Crystal; Space group; System; Method; Average outward displacement of the defect's nearest neighbors [Å]; max. displacement of host atoms [Å]
AlN; R-3m; neutral aluminum vacancy defect, +0.8% biaxial strain in the (111) plane, 32-atom supercell; DFT (PBEsol); 0.090; 0.090
Cr2MgO4; I4_1/amd; neutral oxygen vacancy defect, 28-atom supercell; DFT (r2SCAN); -0.037; 0.056